With GGA-PBEsol, we obtain for PtS (space group P42/mmc) (+3% uniaxial strain along [001]) an energy difference ΔE with respect to the unstrained lattice of 9.367 meV per atom and a tension-positive uniaxial stress of 5.561 GPa.

With MACE-MPA-0 (machine-learned potential), we obtain for B2 RuAl (space group Pm-3m) (remark: without LO-TO splitting) a highest phonon wavenumber at q = 0 (without LO–TO splitting) of 287 cm^-1.

Calculations on zinc-blende AlAs with GW (G0W0@PBEsol) yield a calculated E$_g$ of 1.98 eV. Measurements on AlAs (F-43m) find a band gap of 2.16 eV (approximate).

With GGA-PBEsol, we obtain for ordered Hf$_{0.5}$Zr$_{0.5}$C (space group P4/mmm, #123) a V/N of 12.5 Å³ per atom.